Zn single atom on a free-standing 1H-WS2 monolayer with a single O-for-S substitution in the top S layer by HSE06+rVV10 on r2SCAN+rVV10 geometries (remark: not checked against measurements) => barrier to pass through the sheet from where it lands (from above) 6.17 eV, barrier to pass through the sheet from where it lands (from below) 6.06 eV
isolated neutral In–Bi atom pair, lowest electronic state found, spin-unrestricted by scalar-relativistic r2SCAN => expectation value of S² (1.5 Å apart) 0.00, expectation value of S² (1.6 Å apart) 0.00, expectation value of S² (1.8 Å apart) 0.00, expectation value of S² (2 Å apart) 0.00, expectation value of S² (2.2 Å apart) 2.01, expectation value of S² (2.4 Å apart) 2.01
CH3C(O)CHCCHC + O → CH2C(O)CHCCHC + OH reaction with all species adsorbed on Ru(0001) by r2SCAN+rVV10//rev-vdW-DF2 (remark: the same calculation in rev-vdW-DF2 missed its lab check; the barrier may be too low, as DFT didn't follow the whole path) => activation barrier from the separately adsorbed reactants 1.69 eV
Cl on O's site in amorphous In-Ga-Zn oxide (In:Ga:Zn = 2:1:1), at an O site originally bonded to In at 2.02 Å, In at 2.06 Å, In at 2.12 Å, Fermi level at the conduction band minimum, against ½Cl2 and ½O2 by DFT-HSE06 (remark: a learned potential made the glass; not checked against measurements; one site in one model; the ion has left its site, so it's more like an interstitial near a neutral vacancy) => formation energy (charge -1) 2.67 eV
α-Al2O3 (space group R-3c), (F_O + V_Al) complex, in its lowest form at each charge by DFT-HSE06 (remark: the supercell may bias an open shell's anisotropy; not checked against measurements) => lowest principal value of the elastic dipole (positive if it expands the crystal) (charge -1, Fermi level at the valence band top) 3.0 eV, middle principal value of the elastic dipole (positive if it expands the crystal) (charge -1, Fermi level at the valence band top) 7.6 eV, highest principal value of the elastic dipole (positive if it expands the crystal) (charge -1, Fermi level at the valence band top) 8.6 eV
ZrC (space group Fm-3m) by DFT-r2SCAN => mean Bader charge of Zr 1.97 e, mean Bader charge of C -1.97 e
the second intermediate in the aqueous oxidation of the Ge-Si bond of Ge(SiH3)(OH)2-SiH3 (a cluster model of SiGe) by HO2⁻, 2 further explicit waters, etchant at 1 mol/L, multistep oxidation; at this point: with the bond whole by ωB97M-V/SMD//B3LYP-D4 => Ge-Si Wiberg bond order (bond to the leaving group) 0.57, intrinsic atomic orbital charge on the central Ge 0.63 e, intrinsic atomic orbital charge on the leaving Si 0.76 e
InGaZnO4 with an amorphous structure, In atom (with a share of the trapped electrons; neighbours O at 2.08, 2.19, 2.27 and 2.47 Å; nearest metal In at 2.82 Å; 1.87 Å from the defect) at an O vacancy (charge 0; the missing O was bonded to 3 In and 1 Ga; nearest metals In at 1.9 Å, In at 2.0 Å, In at 2.5 Å, Ga at 2.5 Å and Ga at 2.9 Å) by DFT-r2SCAN (remark: a learned potential made the glass) => gain of s electrons in the atom's sphere (relative to the same atom without the defect) 0.20
bare copper(111), reaction RuCp2 → C10H9Ru* + H* (by C-H scission; RuCp2 = bis(cyclopentadienyl)ruthenium) at a full inhibitor layer of aniline (bound by aniline → C6H6N* + ½ H2; 5.4 per nm²), less one molecule per cell,, 1.48 nm² cell, gas at 10 Pa by transition-state theory on r2SCAN+rVV10 (remark: not checked against measurements; a higher saddle may lie on the way; with estimated vibrations) => Arrhenius activation energy of the reaction from the adsorbed state (250 °C) 3.22 eV, log10 of the prefactor of the reaction from the adsorbed state in s⁻¹ (250 °C) 12.7, log10 of the rate constant of the reaction from the adsorbed state in s⁻¹ (250 °C) -18.3, log10 of the reverse rate constant in s⁻¹ (250 °C) 5.4, log10 of the reaction probability per collision (250 °C) -29.9
N on O's site in amorphous In-Ga-Zn oxide (In:Ga:Zn = 3:1:2), at an O site originally bonded to In at 2.08 Å, In at 2.16 Å, In at 2.20 Å, In at 2.28 Å, Fermi level at the conduction band minimum, against ½N2 and ½O2 by DFT-r2SCAN (remark: a learned potential made the glass; not checked against measurements, and a related check on crystals missed; one site in one model) => formation energy (charge +1) 5.78 eV, formation energy (charge -1) 3.99 eV
m-HfO2, O_i, charge +1, spin 1/2, about C1 symmetry, nucleus: O with 3 Hf at 2.07 to 2.13 Å and 1 O at 2.20 Å, 2.2 Å from the atom with the most spin by DD-PBE0 on HSE06 geometries => isotropic ¹⁷O hyperfine coupling a -32.8 MHz, axial ¹⁷O hyperfine coupling b (A∥ = a + 2b) -34.2 MHz, quadrupole coupling eQVzz/h of ¹⁷O -2.21 MHz, net spin on the atom (in its Voronoi cell) 0.202 electrons
[TiO(C3H4O4)(H2O)4]²⁺(aq), distorted octahedral, singlet, ligand bound by 1 carboxyl O, protonated at carboxyl O ×2; ligand, in any protonation state: malonate by ωB97M-V/SMD//B3LYP-D4 with no outer waters => Wiberg bond order from Ti to the ligand's carboxyl O 0.16, Wiberg bond order from Ti to oxo 2.13, lowest Wiberg bond order from Ti to water 0.38, highest Wiberg bond order from Ti to water 0.42